Simulation summary

cubic ZnTe (F-43m, no. 216), palladium substituting for zinc (PdZn)
functional: HSE
closest palladium–tellurium distance, charge state +1: 2.62 Å
off-centre displacement of the Pd atom at charge +1: 0.08 Å
closest palladium–tellurium distance, charge state 0: 2.61 Å
off-centre displacement of the Pd atom at charge 0: 0.16 Å
closest palladium–tellurium distance, charge state -1: 2.61 Å
off-centre displacement of the Pd atom at charge -1: 0.03 Å

monoclinic BiSbTe3 (P2/m, no. 10), interstitial palladium (Pd_i), chemically ordered alloy
functional: HSE
closest palladium–tellurium distance, charge state 0: 2.66 Å